formula	case	theory	remark	φ (uncoated substrate) [eV]
(111) face of bare aluminum	ordered monolayer of the thiol C6H5F9S (R-SH → RS* + ½ H2, R = 1H,1H,2H,2H-perfluorohexyl), 2.42 molecules per nm², 1 per cell	optB88-vdW on rev-vdW-DF2 geometries	not checked against measurements; noisy by about 0.05 eV	4.21